Computed values

Q: What does DFT-r2SCAN give for GdMg (space group No. 123)?
A: The Gd 5d electron count per atom (filled states) is 2.6, the DOS-weighted average of E − E_F over occupied Gd 5d states is -1.16 eV, the Gd 4f electron count per atom (filled states) is 7.0 and the DOS-weighted average of E − E_F over occupied Gd 4f states is -5.65 eV.

Task: estimate the DFT-r2SCAN result for LiCoS2 (space group P-3m1).
Answer: Co 3d electron count per atom (filled states) 7.6, centroid of the occupied Co 3d PDOS (E_VBM = 0) -1.68 eV, S 3p electron count per atom (filled states) 4.8 and centroid of the occupied S 3p PDOS (E_VBM = 0) -3.44 eV